First-principles data

[r²SCAN+rVV10] (001) face of silicon (2×1 structure, rest of the surface covered with H), band of the antisymmetric Ge-H stretch of GeH3 bonded to Si (mixed with the antisymmetric Ge-H stretch of GeH3 bonded to Ge; 2 modes per cell) at the reacting site after the step Ge2H6(g) → GeH3* + GeH3* (at neighbouring atoms of two dimers in one row (bare Si and bare Ge)), slab model with a cell area of 2.4 nm² (remark: the product may have lower forms): intensity-weighted average harmonic wavenumber = 2144 cm^-1, anharmonicity-corrected wavenumber (Morse model) = 2067 cm^-1, harmonic wavenumber after deuteration (H → D) = 1529 cm^-1
[r2SCAN] α-quartz SiO2 (space group P3221), C on Si's site next to Hf on Si's site, charge 0, C1 symmetry, local vibrational mode: the highest of 5, in a phonon gap (remark: its lab check passed, but had no case like this; the structure may be metastable in r2SCAN): harm. freq. = 1033 cm^-1, harmonic wavenumber ν̃ with the defect's carbon-12 atom replaced by carbon-13 = 1018 cm^-1